According to r²SCAN, a free-standing 1.02 nm diameter [100] nanowire of HfN in Fm-3m (32 atoms per repeat, as Hf16N16) has a broken-bond fraction of the ideal bulk-truncated structure (bulk bonds ≤ 2.7 Å) of 17 % and a ratio of undercoordinated to total atoms Nuc/N_tot for the ideal bulk truncation of 75 %.
At the RPBE on r²SCAN geometries level, In diffusion via vacancies in ZrB2 in P6/mmm (Zr-site species + V_Zr pair, chemical-potential range cut off by elemental precipitation or spontaneous vacancies, stability against other compounds not imposed) (remark: the same calculation in r2SCAN missed its lab check; may not be converged with the cell's size; diffusion in real samples may be far faster) shows an activation energy for diffusion including vacancy formation in the zirconium-rich limit of 9.94 eV and an activation energy for diffusion including vacancy formation in the boron-rich limit of 6.95 eV.
According to PBEsol on HSE06 geometries, Nb replacing Zr (Nb_Zr) in baddeleyite (ZrO2) (charge -1, spin 1, about C1 symmetry, nucleus: Zr with 7 O at 2.07 to 2.26 Å, 3.43 Å from the atom with the most spin) (remark: not checked against measurements) has a quadrupolar coupling constant of ⁹¹Zr of -20.8 MHz.
At the PBEsol on r²SCAN geometries level, interstitial W (W_i) in Pd2Si in P-62m (remark: not checked against measurements; a lower, disordered structure isn't counted; it pushes an atom of Pd off its site) shows a heat of solution of W from bulk tungsten of 2.98 eV.
At the HSE level, a H–Li defect pair (H_i–Li_Mg) in periclase (MgO) (charge -1, spin 1/2, about C3v symmetry, nucleus: Mg with 6 O at 1.98 to 2.12 Å, 3.62 Å from the atom with the most spin, mean of 3 alike) (remark: this charge is never the stable one; the isotropic part lacks core polarization) shows an A_iso(²⁵Mg) of -2.70 MHz and a ²⁵Mg axial hyperfine parameter b (A∥ = a + 2b) of -0.32 MHz.
According to r²SCAN+rVV10 with HSE06 band edges, F on Se's site in Ge4SeS3 in P-1 (an ordered alloy, in the growth that favours it most, with chemical potentials relative to the elements of -3.34 eV for F and -0.48 eV for Se) (remark: not checked against measurements) has a formation energy at the VBM for charge state +1 of 0.49 eV, a formation energy at the VBM for charge state 0 of 1.75 eV, a formation energy at the VBM for charge state -1 of 2.39 eV and a formation energy for EF in the middle of the band gap of 1.29 eV.
At the binary-encounter-Bethe (BEB) theory on G0W0 levels//ωB97X-D3(BJ) level, gaseous Mg(OEt) (name: ethoxomagnesium) (remark: not checked against measurements) shows an electron energy at the ionization cross section maximum of 66 eV.
At the HISS level, an oxygen divacancy (V_O–V_O) in alpha-Al2O3 (net magnetization 1 μB (q = +3), 0 μB (q = +2)) (remark: one charge is never the lowest (negative U); the pair isn't bound at some charges; this method missed its lab check) shows a trap level Et − Ev (+3/+2) of 3.43 eV and a trap depth Ec − Et (+3/+2) of 6.01 eV.